DFT results

HSE06 gives the Na2UO4 (100) surface in Pbam (8.5 Å slab) a surface energy of 0.5 J/m².